Ce-substituted Zn2SnO4 (P4122) (6.25% Sn-site substitution, [Ce] = 7.7×10²⁰ cm⁻³) (periodic charge-neutral doping, pristine r2SCAN lattice constants, SOC not included) was studied in TASK on r²SCAN geometries (remark: not checked against measurements), where its mean energy of the Ce f level in the conduction band (above the valence band edge) equals 3.15 eV, its bottom of the Ce f level in the conduction band (above the valence band edge) equals 3.04 eV, its top of the Ce f level in the conduction band (above the valence band edge) equals 3.24 eV, its filling of the Ce f level in the conduction band equals 0.0 % and its share on Ce of the Ce f level in the conduction band equals 91 %.